Calculated properties

According to PBE, the (110) surface of NbOs [Pm-3m] has a surface energy of 1.88 J/m². At the r2SCAN level, CrTh2N3 [Immm, #71] shows a largest atomic moment of 2.22 μB, a magnetisation of 0.00 T, a size of the spin polarisation at Fermi level of 0.0 % and a lead of parallel spins over the best other order of -269 meV per magnetic atom. At the r²SCAN+rVV10 level, a (110)-oriented surface of YIr [Cmcm, #63] shows a work function of 2.59 eV. At the HSE06 level, NiFe2As2Te4 [P21/c, #14] shows a calculated least direct gap of 0.74 eV.